Computed values

gaseous ZrCp(NMe2)3 (name: (cyclopentadienyl)tris(dimethylamido)zirconium) was studied in ωB97X-D3(BJ), where its zero-point energy E_ZP equals 9.007 eV. gaseous MoCpH(CO)3⁻ (doublet, rearranged, anion of: tricarbonyl(cyclopentadienyl)hydridomolybdenum) was studied in ωB97X-D3(BJ), where its zero-point energy E_ZP equals 3.229 eV. gaseous FeI2(CO)3⁻ (doublet, anion of: tricarbonyldiiodoiron) was studied in ωB97X-D3(BJ), where its zero-point energy E_ZP equals 0.725 eV. gaseous RhH(CO)3⁻ (doublet, anion of: tricarbonylhydridorhodium) was studied in ωB97X-D3(BJ), where its zero-point energy E_ZP equals 0.807 eV, its lowest vibrational frequency in the harmonic approximation equals 55 cm^-1 and its highest normal-mode frequency (harmonic) equals 2059 cm^-1.